First-principles data

an unsupported (100) nanosheet comprising 6 cationic layers of orthorhombic Pca21-Hf0.5Zr0.5O2 (polar axis c, Hf and Zr in alternate planes, 1×2 cell, bare, doped with 1 Sr for Hf and 1 O vacancy per 51 Å² cell, dopants in the middle layers) was studied in r²SCAN on r²SCAN+rVV10 geometries (remark: not checked against measurements; its sign can depend on which middle layer the dopants took), where its doping-induced change in the work function difference between faces (initially higher vacuum-level face minus initially lower) equals -0.61 eV.
an unsupported (001) nanosheet comprising 6 cationic layers of orthorhombic Pca21-ZrO2 (polar axis c, 1×2 cell, with 2 × (OH⁻ added on the positive face and H⁺ added on the negative face), doped with 2 N for O and 1 O vacancy per 53 Å² cell, dopants in the outermost cation layer at the polarization's negative face) was studied in r²SCAN+rVV10 (remark: not checked against measurements; sensitive to the arrangement of H), where its Δ[E_vac(+P face) − E_vac(−P face)] on doping equals -1.08 eV.
Within PBEsol on r²SCAN+rVV10 geometries, an unsupported (001) nanosheet comprising 6 cationic layers of orthorhombic Pca21-Hf0.5Zr0.5O2 (polar axis c, Hf and Zr in alternate planes, 1×2 cell, with 2 × (OH⁻ added on the positive face and H⁺ added on the negative face), doped with 1 La for Hf and 1 interstitial H per 53 Å² cell, dopants in the outermost cation layer at the polarization's negative face) (remark: not checked against measurements; sensitive to the arrangement of H) is found to have a Δ[E_vac(+P face) − E_vac(−P face)] on doping of 0.47 eV.
an unsupported (001) nanosheet comprising 6 cationic layers of orthorhombic Pca21-HfO2 (polar axis c, 1×2 cell, with 2 × (OH⁻ added on the positive face and H⁺ added on the negative face), doped with 1 Ta for Hf and 1 N for O per 52 Å² cell, dopants in the outermost cation layer at the polarization's positive face) was studied in r²SCAN+rVV10 (remark: not checked against measurements; includes a lasting rearrangement of the host; sensitive to the arrangement of H), where its Δ[E_vac(+P face) − E_vac(−P face)] on doping equals -0.56 eV.
Within LDA on r²SCAN+rVV10 geometries, an unsupported (001) nanosheet comprising 6 cationic layers of orthorhombic Pca21-HfO2 (polar axis along c, 1×2 supercell (52 Å²) with 2 OH⁻ adsorbed on the positive surface and 2 H⁺ on the negative surface, 2 In substituting for Hf and 1 oxygen vacancy, dopants in the outermost cation layer of the positive polar surface) (remark: not checked against measurements; includes a lasting rearrangement of the host; sensitive to the arrangement of H) is found to have a Δ[E_vac(+P face) − E_vac(−P face)] on doping of 0.67 eV.
an unsupported (001) nanosheet comprising 6 cationic layers of orthorhombic Pca21-Hf0.5Zr0.5O2 (polar axis c, Hf and Zr in alternate planes, 1×2 cell, with 2 × (OH⁻ added on the positive face and H⁺ added on the negative face), doped with 1 Ti for Hf per 53 Å² cell, dopants in the outermost cation layer at the polarization's negative face) was studied in LDA on r²SCAN+rVV10 geometries (remark: not checked against measurements; sensitive to the arrangement of H), where its Δ[E_vac(+P face) − E_vac(−P face)] on doping equals -1.27 eV.
Within LDA on r²SCAN+rVV10 geometries, an unsupported (001) nanosheet comprising 6 cationic layers of orthorhombic Pca21-HfO2 (polar axis c, 1×2 cell, with 2 × (OH⁻ added on the positive face and H⁺ added on the negative face), doped with 1 Nb for Hf and 1 N for O per 52 Å² cell, dopants in the outermost cation layer at the polarization's positive face) (remark: not checked against measurements; includes a lasting rearrangement of the host; sensitive to the arrangement of H) is found to have a Δ[E_vac(+P face) − E_vac(−P face)] on doping of -0.55 eV.
Within r²SCAN on r²SCAN+rVV10 geometries, a free-standing (001) film of 6 cation layers cut from polar orthorhombic (Pca21) ZrO2 (polar axis c, 1×2 cell, with 2 × (OH⁻ added on the positive face and H⁺ added on the negative face), doped with 1 Sr for Zr and 1 O vacancy per 53 Å² cell, dopants in the outermost cation layer at the polarization's negative face) (remark: not checked against measurements; sensitive to the arrangement of H) is found to have a Δ[E_vac(+P face) − E_vac(−P face)] on doping of -0.75 eV.
a free-standing (001) film of 6 cation layers cut from polar orthorhombic (Pca21) Hf0.5Zr0.5O2 (polar axis c, Hf and Zr in alternate planes, 1×2 cell, with 2 × (OH⁻ added on the positive face and H⁺ added on the negative face), doped with 1 Si for Hf per 53 Å² cell, dopants in the middle layers) was studied in r²SCAN on r²SCAN+rVV10 geometries (remark: not checked against measurements; the doped film is only metastable; sensitive to the arrangement of H; its sign can depend on which middle layer the dopants took), where its Δ[E_vac(+P face) − E_vac(−P face)] on doping equals 1.11 eV.
an unsupported (001) nanosheet comprising 6 cationic layers of orthorhombic Pca21-HfO2 (polar axis along c, 1×2 supercell (52 Å²) with 2 OH⁻ adsorbed on the positive surface and 2 H⁺ on the negative surface, 1 Ba substituting for Hf and 1 oxygen vacancy, dopants in the outermost cation layer of the positive polar surface) was studied in LDA on r²SCAN+rVV10 geometries (remark: not checked against measurements; sensitive to the arrangement of H), where its Δ[E_vac(+P face) − E_vac(−P face)] on doping equals 0.17 eV.
an unsupported (100) nanosheet comprising 6 cationic layers of orthorhombic Pca21-Hf0.5Zr0.5O2 (polar axis c, Hf and Zr in alternate planes, 1×2 cell, bare, doped with 2 N for O and 1 O vacancy per 51 Å² cell, dopants in the middle layers) was studied in PBEsol on r²SCAN+rVV10 geometries (remark: not checked against measurements; the doped film is only metastable; its sign can depend on which middle layer the dopants took), where its doping-induced change in the work function difference between faces (initially higher vacuum-level face minus initially lower) equals -0.19 eV.
an unsupported (001) nanosheet comprising 6 cationic layers of orthorhombic Pca21-HfO2 (polar axis c, 1×2 cell, with 2 × (OH⁻ added on the positive face and H⁺ added on the negative face), doped with 1 Y for Hf and 1 interstitial H per 52 Å² cell, dopants in the outermost cation layer at the polarization's negative face) was studied in r²SCAN+rVV10 (remark: not checked against measurements; sensitive to the arrangement of H), where its Δ[E_vac(+P face) − E_vac(−P face)] on doping equals 0.17 eV.
an unsupported (001) nanosheet comprising 6 cationic layers of orthorhombic Pca21-HfO2 (polar axis along c, 1×2 supercell (52 Å²) with 2 OH⁻ adsorbed on the positive surface and 2 H⁺ on the negative surface, 2 La substituting for Hf and 1 oxygen vacancy, dopants in the outermost cation layer of the positive polar surface) was studied in r²SCAN on r²SCAN+rVV10 geometries (remark: not checked against measurements; sensitive to the arrangement of H), where its Δ[E_vac(+P face) − E_vac(−P face)] on doping equals -0.35 eV.
Within r²SCAN on r²SCAN+rVV10 geometries, an unsupported (001) nanosheet comprising 6 cationic layers of orthorhombic Pca21-HfO2 (polar axis ∥ c, per 1×2 cell of 52 Å²: 2 OH⁻ on the positive face, 2 H⁺ on the negative face, 2 Al-for-Hf substitutions, 1 O vacancy, with Al in the surface cation layer at the negative end of the polarization) (remark: not checked against measurements; sensitive to the arrangement of H) is found to have a Δ[E_vac(+P face) − E_vac(−P face)] on doping of -0.30 eV.
Within PBEsol on r²SCAN+rVV10 geometries, an unsupported (001) nanosheet comprising 6 cationic layers of orthorhombic Pca21-ZrO2 ([001] polar axis, 1×2 in-plane cell, 2 × (OH⁻ added to the positive side, H⁺ to the negative side), 2 × Zr→Al substitution and 1 × O vacancy in each 53 Å² cell, dopants at mid-thickness) (remark: not checked against measurements; the doped film is only metastable; sensitive to the arrangement of H; its sign can depend on which middle layer the dopants took) is found to have a Δ[E_vac(+P face) − E_vac(−P face)] on doping of 0.25 eV.
Within r²SCAN+rVV10, an unsupported (001) nanosheet comprising 6 cationic layers of orthorhombic Pca21-HfO2 (polar axis ∥ c, per 1×2 cell of 52 Å²: 2 OH⁻ on the positive face, 2 H⁺ on the negative face, 2 Nd-for-Hf substitutions, 1 O vacancy, with Nd in the surface cation layer at the negative end of the polarization) (remark: not checked against measurements; sensitive to the arrangement of H) is found to have a Δ[E_vac(+P face) − E_vac(−P face)] on doping of 0.29 eV.
a free-standing (001) film of 6 cation layers cut from polar orthorhombic (Pca21) HfO2 (polar axis c, 1×2 cell, with 2 × (OH⁻ added on the positive face and H⁺ added on the negative face), doped with 1 Be for Hf and 1 O vacancy per 52 Å² cell, dopants in the outermost cation layer at the polarization's negative face) was studied in r²SCAN+rVV10 (remark: not checked against measurements; includes a lasting rearrangement of the host; sensitive to the arrangement of H), where its Δ[E_vac(+P face) − E_vac(−P face)] on doping equals -0.36 eV.